First-principles data

- InGaS2, sheet: HSE06@PBE calculated bandgap energy 2.96 eV
- Na12Au2CuAgO8 (Amm2): HSEsol calculated bandgap energy 2.92 eV
- mercury barium copper oxide (HgBa2CuO4) (#123): RPBE calculated bandgap energy 0.00 eV
- Na2FBr (#59): PBE0 calculated bandgap energy 5.23 eV
- MnO2 (Pnnm): rev-vdW-DF2 calculated bandgap energy 0.00 eV [measured: MnO2 (pyrolusite, P42/mnm): band gap 0.25 eV]
- h-BN (P63/mmc), +2.4% uniaxial strain along [11-20]: r2SCAN+rVV10 calculated bandgap energy 4.03 eV [measured: unstrained BN (hexagonal, P63/mmc): band gap 6.4 eV (approximate)]
- 3R-tungsten disulfide: HSE06@PBE calculated bandgap energy 1.47 eV [measured: optical gap 2.07 eV (3R)]
- PdSi (Fm-3m), at 1.5 GPa: DFT (PBE) calculated bandgap energy 0.00 eV [measured: PdSi (B31, Pnma) at ambient pressure: band gap 0 eV (a metal, no gap)]
- CuScW2O8 (C2/c): B3LYP calculated bandgap energy 2.10 eV
- rocksalt cesium chloride (#225): DFT (PBEsol) calculated bandgap energy 4.90 eV [measured: CsCl (Pm-3m): band gap 8.1 eV]
- Ga4N2PAs (#6): revTPSS calculated bandgap energy 0.00 eV
- beta-Ge3N4 (P63/m), +2% biaxial strain in the (0001) plane: PBE0@PBE calculated bandgap energy 3.48 eV
- scandium gallium nitride (Sc5GaN6) (#187): hybrid DFT (HSE06) calculated bandgap energy 2.10 eV
- cesium lead oxide (Cs2PbO3) (#63): DFT (PBE) calculated bandgap energy 1.24 eV
- rutile germanium dioxide, +1.5% biaxial strain in the (001) plane: PBE+D2 calculated bandgap energy 1.09 eV [measured: unstrained GeO2 (rutile, P42/mnm): band gap 4.68 eV]
- ordered Ta1.5Nb0.5O5 (#6): HSE06@PBE calculated bandgap energy 3.98 eV